DFT results

compound	case	functional	result
the gas-phase protolysis Sc(NH2)2Cl + NH3 → Sc(NH2)3 + HCl	-	ωB97X-D3(BJ)	distance between the newly bonded Sc and N atoms in the first product 2.00 Å; Mayer bond order of the first product's new scandium–nitrogen bond 0.96; Hirshfeld atomic charge of scandium in product 1 0.76 e; interatomic distance R(H-Cl) of the newly created bond in the second product 1.28 Å; Mayer's bond order for the new hydrogen-chlorine bond in the second-listed product 0.99
post-reaction complex of the gas-phase silylation Sc(N(CH3)2)3 + SiH4 → Sc(N(CH3)2)2(SiH3) + HN(CH3)2	total electron spin 0	ωB97X-D3(BJ)	Sc–N separation for the bond that undergoes scission in the reaction 2.28 Å; MBO of the Sc–N bond that breaks in the reaction 0.37; H–Si separation for the bond that undergoes scission in the reaction 3.44 Å; MBO of the H–Si bond that breaks in the reaction 0.00; distance between the Sc and Si atoms that become bonded in the reaction 2.77 Å; Mayer bond order of the Sc–Si bond formed in the reaction 0.80
product complex of the gas-phase protolysis Sc(Me-amd)Cp2 + HCOOH → Sc(HCOO)Cp2 + HMe-amd	singlet; HMe-amd: N,N'-dimethylacetamidine, Me-amd: N,N'-dimethylacetamidinate	ωB97X-D3(BJ)	Sc–N separation for the bond that undergoes scission in the reaction 2.28 Å; MBO of the Sc–N bond that breaks in the reaction 0.45; H–O separation for the bond that undergoes scission in the reaction 1.93 Å; MBO of the H–O bond that breaks in the reaction 0.07; distance between the Sc and O atoms that become bonded in the reaction 2.04 Å; Mayer bond order of the Sc–O bond formed in the reaction 0.51
aqueous ScF2(H2O)-NHSc(OH)2(H2O)	before any attack on the bond shown by the dash	B3LYP-D4/C-PCM	Sc–N distance to the leaving group 2.152 Å